1. hexagonal La2O3 (space group P-3m1), Hf on La's site next to interstitial O, charge 0, spin 1/2, about Cs symmetry, nucleus: La with 7 O at 2.37 to 2.72 Å, 2.42 Å from the atom with the most spin: PBEsol on HSE06 geometries (remark: this charge is never the stable one) N↑ − N↓ in the atom's Voronoi cell 0.019 electrons
2. monoclinic zirconium dioxide, complex formed by an yttrium-on-zirconium substitution and a magnesium-on-zirconium substitution, charge 0, spin 1/2, about C1 symmetry, nucleus: Zr with 7 O at 2.06 to 2.32 Å, 2.32 Å from the atom with the most spin: DD-PBE0 on HSE06 geometries N↑ − N↓ in the atom's Voronoi cell -0.004 electrons
3. 4H-silicon carbide (space group P63mc, #186), complex formed by a magnesium-on-silicon substitution and antisite carbon on the silicon sublattice, 4H polytype, charge -1, spin 1/2, on the quasi-cubic site of Si and the quasi-cubic site of Si, about C1 symmetry, nucleus: C with 3 Si at 1.82 to 1.83 Å and 1 Mg at 2.08 Å, 3.42 Å from the atom with the most spin: PBEsol on HSE06 geometries N↑ − N↓ in the atom's Voronoi cell 0.028 electrons
4. zinc-blende gallium phosphide, gold-on-gallium substitution, charge -1, spin 1/2, about Cs symmetry, nucleus: P with 3 Ga at 2.31 to 2.35 Å and 1 Au at 2.40 Å, 3.85 Å from the atom with the most spin, mean of 2 alike: HSE06 N↑ − N↓ in the atom's Voronoi cell 0.083 electrons, spin-up minus spin-down s occupation in the atom's PAW sphere 0.004 electrons, l = 1 component of the spin population in the atom's PAW sphere 0.045 electrons, d-orbital spin population in the atom's PAW sphere 0.002 electrons
5. α-Al2O3 (space group R-3c), Tc on Al's site, charge +2, spin 1, about C1 symmetry, nucleus: Tc with 6 O at 1.85 to 1.99 Å, part of the defect and with the most spin: r²SCAN on HSE06 geometries N↑ − N↓ in the atom's Voronoi cell 1.524 electrons
6. baddeleyite-type hafnia, complex formed by a zirconium-on-hafnium substitution and an yttrium-on-hafnium substitution, charge 0, spin 1/2, about C1 symmetry, nucleus: Hf with 7 O at 2.04 to 2.21 Å, 2.14 Å from the atom with the most spin: r²SCAN on HSE06 geometries N↑ − N↓ in the atom's Voronoi cell -0.014 electrons
7. diamond cubic Si (space group Fd-3m), Pt on Si's site next to S on Si's site, charge 0, spin 1, about C3v symmetry, nucleus: Si with 4 Si at 2.36 Å, 5.94 Å from the atom with the most spin, mean of 6 alike: PBEsol on HSE06 geometries (remark: the ground state is unsure; a mean over unlike nuclei or directions; not a gapped ground state in this method; sensitive to the k-mesh) N↑ − N↓ in the atom's Voronoi cell 0.022 electrons
8. cassiterite (tin dioxide), manganese-on-tin substitution, charge 0, spin 3/2, about D2h symmetry, nucleus: Sn with 6 O at 2.05 to 2.09 Å, 3.67 Å from the atom with the most spin, mean of 4 alike: DD-PBE0 on HSE06 geometries N↑ − N↓ in the atom's Voronoi cell 0.001 electrons
9. HfZrO4 (space group Pc), Si on Hf's site next to Si on Hf's site, polar orthorhombic phase, Hf and Zr in alternate (001) planes, charge -1, spin 1/2, about C1 symmetry, nucleus: Si with 4 O at 1.66 to 1.70 Å, part of the defect, 3.55 Å from the atom with the most spin: DD-PBE0 on HSE06 geometries (remark: this charge is never the stable one) N↑ − N↓ in the atom's Voronoi cell 0.001 electrons
10. beta-gallium(III) oxide (space group C2/m, #12), complex formed by a zinc-on-gallium substitution and a titanium-on-gallium substitution, charge +1, spin 1/2, on the Ga site with 4 O at a mean 1.84 Å and the Ga site with 6 O at a mean 2.00 Å, about C1 symmetry, nucleus: Ga with 4 O at 1.82 to 1.87 Å, 3.24 Å from the atom with the most spin: PBEsol on HSE06 geometries N↑ − N↓ in the atom's Voronoi cell -0.002 electrons
11. beta-Si3N4 (space group P63/m), C on N's site next to Mg on Si's site, charge 0, spin 1/2, on the N site with 3 Si at a mean 1.73 Å, about C1 symmetry, nucleus: Si with 3 N at 1.71 to 1.73 Å and 1 C at 1.91 Å, 1.91 Å from the atom with the most spin, the higher in isotropic coupling's size of 2 such: DD-PBE0 on HSE06 geometries N↑ − N↓ in the atom's Voronoi cell 0.002 electrons
12. diamond-cubic germanium, sulfur–vacancy pair, at the measured lattice, charge +1, spin 1/2, about Cs symmetry, nucleus: Ge with 4 Ge at 2.44 to 2.48 Å, 2.48 Å from the atom with the most spin, mean of 2 alike: r²SCAN on HSE06 geometries (remark: probably depends on the cell's size; sensitive to the k-mesh) N↑ − N↓ in the atom's Voronoi cell 0.042 electrons